DFT results

| Compound | Space group | System | Functional | E$_{strained}$ − E$_{unstrained}$ [meV/atom] | Uniaxial stress (tension positive) [GPa] |
|---|---|---|---|---|---|
| Zn$_{3}$CdTe$_{4}$ | R3m | +4.5% [11-20] uniaxial strain | bond-order (force field) | 7.505 | 1.963 |